DFT results

At the RPBE//rev-vdW-DF2 level, the bond-breaking step H2O* → OH* + H* on oxygen-precovered molybdenum (110), 10.7 O nm⁻² (1.12 nm² surface supercell) (remark: not checked against measurements; the layer rearranges into a lower form than its reference; the layer has a lower arrangement that the search missed) shows a reaction energy with each species adsorbed separately of -0.80 eV.

At the RPBE//rev-vdW-DF2 level, the reaction Ru(C2H5)* → Ru(C2H4)* + H* on Ru(0001) (remark: this method puts whole depositions too far uphill) shows a reaction energy with each species adsorbed separately of 0.18 eV.

According to optB88-vdW//rev-vdW-DF2, CH3N(CH)CH3(ads) → N(CH3)2(ads) + CH(ads) on mixed-terminated (Al/Ni) NiAl(110) (remark: not checked against measurements) has a reaction energy with each species adsorbed separately of -0.07 eV.

According to rev-vdW-DF2, the dissociation of adsorbed AlH2(N(CH3)2) into adsorbed AlH2 and adsorbed N(CH3)2 on Al-terminated Al3Ti(110) (remark: this method puts whole depositions too far uphill) has a reaction energy with each species adsorbed separately of 0.29 eV.

At the HSE06-D3(BJ)//r2SCAN+rVV10 level, the reaction OH* + benzotriazole → C6H4N3* + H2O on methylated amorphous SiO2 as a model for SiOCH, with 2.8 Si–CH3 nm⁻² and 1.4 OH nm⁻² (1.45 nm² surface unit cell) (remark: not checked against measurements; one patch of a glass that a learned potential made; the slab may have a lower form) shows a final-state energy with products adsorbed, relative to reactants at infinite separation of -0.01 eV, a ΔE_rxn (separated reactants → separated products) of 0.25 eV and an energy of desorption of the volatile product of 0.26 eV.

According to RPBE//rev-vdW-DF2, the elementary step MoON* → MoO* + N* over Mo/N-terminated β-Mo2N(001) (remark: this method puts whole depositions too far uphill) has a reaction energy with each species adsorbed separately of 0.35 eV.

According to optB88-vdW//rev-vdW-DF2, the reaction Al(acac)(CH3)* → Al(acac)* + CH3* on Al/Rh-terminated RhAl(110) (acac: acetylacetonate) (remark: this method puts whole depositions too far uphill) has a reaction energy with each species adsorbed separately of 0.35 eV.

According to optB88-vdW//r2SCAN+rVV10, the reaction phenol → OPh* + H* (by O-H scission, with the H going to the surface's N) on clean TiN(100) (1.16 nm² surface unit cell) (remark: not checked against measurements) has a final-state energy with products adsorbed, relative to reactants at infinite separation of -1.29 eV.